First-principles data

Compound & Symmetry & System & Method & Computed band gap [eV] \\
\hline
Sr4H5F3 & P-43m & - & GLLB-SC & 6.78 \\
Ba4AsI5 & C2/m & on the lattice of Pb4AsI5 & HSE & 1.80 \\
SO2 & Ama2 & - & HSE & 5.83 \\
Pb3Ge3S2Se2Te2 & Cm & - & evGW0@r2SCAN & 0.84 \\
RuZrTe & F-43m & - & evGW0@r2SCAN & 1.23 \\
Ga2BN2P & Imm2 & - & HSE & 2.20 \\
Al2AsSb & R3m & +1% uniaxial strain along [11-20], other dimensions held & HSE & 1.07 \\
GaBP2 & Cm & - & HSE & 1.31 \\